DFT results

According to DFT-PBEsol, LaBiIn2O6 (P-3m1) (-2.4% biaxial strain in the (0001) plane) has a direction-averaged hole mass m_h (harmonic mean) of 1.872 m₀, a strain energy of 11.10 meV per atom and a mean in-plane stress (negative in compression) of -4.938 GPa.

According to PBE+D3(BJ), ordered W0.5Mo0.5SSe (Pm, #6) (-1.5% biaxial strain in the (001) plane) has an atomic volume of 18.0 Å³ per atom.

At the DFT-PBE level, ordered MgS0.5Se0.5 (P3m1, #156) (at 2 GPa) shows a relative change in volume ΔV/V_0 of -3.648 %.

At the DFT-r2SCAN level, CdSc2Te4 (I-4, #82) (-3% uniaxial strain along [001]) shows a direction-averaged hole mass m_h (harmonic mean) of 1.996 m₀, a strain energy of 1.343 meV per atom and a longitudinal stress in uniaxial tension (+) or compression (−) of -0.343 GPa.